DFT results

DD-r²SCAN predicts that the point defect Na(Hf) in monoclinic hafnium(IV) oxide (spin magnetic moments of 3 and 2 μB in charge states +2 and +1, respectively) (remark: the spin is unsure; the same atoms are lower as another defect) has a mass-weighted displacement ΔQ between charge states +2 and +1 of 3.50 amu^½ Å and a largest shift in atomic position between the relaxed +2 and +1 charge states of 0.21 Å.